Computed values

Within r²SCAN, triclinic Ru2Rh5Pt2 [No. 2] is found to have an interband ε2 (0.5 eV) of 294, an interband ε2 (0.75 eV) of 142, an interband ε2 (1 eV) of 85, an interband ε2 (1.25 eV) of 64, an interband ε2 (1.5 eV) of 52 and an interband ε2 (2 eV) of 33.

orthorhombic Ca2Pt4Ga3 [No. 64] was studied in r²SCAN, where its interband ε2 (0.5 eV) equals 86, its interband ε2 (0.75 eV) equals 65, its interband ε2 (1 eV) equals 51, its interband ε2 (1.25 eV) equals 32, its interband ε2 (1.5 eV) equals 24 and its interband ε2 (2 eV) equals 15.

Within r²SCAN, hexagonal Ba2Mg6Sn3 [No. 189] is found to have an interband ε2 (3 eV) of 17 and an interband ε2 (5 eV) of 3.8.

Within r2SCAN+rVV10, Ga4BiAs3 [P-43m] is found to have an interband ε2 (3 eV) of 12 and an interband ε2 (5 eV) of 12.